Simulation summary

Compound	Space group	Case	Theory	Remark	Result
Ag(111) + 4.6 O/nm² (adsorbed on the bare surface)	-	reaction O(g) → O(surface), 0.86 nm² supercell	r2SCAN+rVV10	this method missed its lab check; a rebuilt layer, which a real surface needn't reach	mean energy change of the reaction on going from zero to this coverage -3.42 eV
anatase TiO2	-	N dopant on an O site, spin state with total moment 0 μB for defect charge +5 and 1 μB for defect charge +4	HISS	it has rearranged away from the named sites; one charge is never the lowest (negative U); an unsure charge correction; such values missed their lab check	structural relaxation energy of the q = +5 state from the atomic positions of the q = +4 state 1.71 eV; Huang–Rhys factor S for relaxation in charge state +5 from the geometry of charge state +4 40; effective phonon energy ħΩ in charge state +5, along the +5/+4 configuration coordinate 39 meV; structural relaxation energy of the q = +4 state from the atomic positions of the q = +5 state 1.68 eV; Huang–Rhys factor S for relaxation in charge state +4 from the geometry of charge state +5 37; effective phonon energy ħΩ in charge state +4, along the +5/+4 configuration coordinate 42 meV
an extra Co atom in amorphous Hf2Si2O5N2	-	charge +1, mean over cells' lowest sites	r2SCAN meta-GGA	a learned potential made the glass	Q_B(Co) 0.78 e; total spin moment M_tot 2 μ_B
c-BN	-	C dopant on a B site next to a B vacancy, charge +1, spin 3/2, about Cs symmetry, nucleus: B with 4 N at 1.53 to 1.57 Å, 3.08 Å from the atom with the most spin, mean of 2 alike	HSE06 hybrid DFT	in a test radical the isotropic part was over 25% off the all-electron value	isotropic ¹¹B hyperfine coupling constant -6.25 MHz; ¹¹B anisotropic hyperfine constant b (A∥ = a + 2b) 1.05 MHz
InP	-	Mg dopant on an In site next to P on the In site, charge 0, spin 1/2, about C1 symmetry, nucleus: In with 4 P at 2.54 to 2.61 Å, 6.46 Å from the atom with the most spin	HSE06 hybrid DFT	the isotropic part lacks core polarization	smallest-magnitude principal component of the indium-115 hyperfine interaction 127 MHz; ¹¹⁵In A-tensor principal component (middle in magnitude) 130 MHz; largest-magnitude principal component of the indium-115 hyperfine interaction 149 MHz
gaseous GaMe(OSiMe3)	-	name: methyl(trimethylsiloxo)gallium	binary-encounter-Bethe (BEB) theory on G0W0 levels//ωB97X-D3(BJ)	not checked against measurements	total electron-impact ionization cross section at 50 eV 20.3 Å²; total electron-impact ionization cross section at 70 eV 21.4 Å²; total electron-impact ionization cross section at 100 eV 20.7 Å²; total electron-impact ionization cross section at 200 eV 16.5 Å²; total electron-impact ionization cross section at 500 eV 9.83 Å²; total electron-impact ionization cross section at 1000 eV 6.04 Å²
alpha-quartz SiO2	P3221	B on Si's site next to P on Si's site, net spin 1 μB at charge -1 and 0 μB at charge -2, in a metastable form at charge -2	HISS	one charge is never the lowest (negative U); the pair isn't bound at some charges; such barriers missed their lab check, and real ones can be far lower	classical electron capture barrier at charge -1 from the configuration coordinate diagram 0.07 eV; non-radiative electron-capture barrier by Marcus theory, starting from charge state -1 0.05 eV; Marcus barrier height for hole trapping at the defect with charge -2 2.20 eV
SiC	F-43m, #216	C-site O in the core of the 30° C-core Shockley partial, Burgers vector 1/6⟨112⟩, line along ⟨110⟩, glide plane (111), core structure: glide set, with its core atoms paired along the line, one defect per 12.3 Å of line	r2SCAN meta-GGA	this method missed its lab check in Si	defect–dislocation binding energy at E_F = E_V + 0.49 eV, positive for attraction 2.58 eV; defect–dislocation binding energy at E_F = E_V + 1.72 eV, positive for attraction 4.22 eV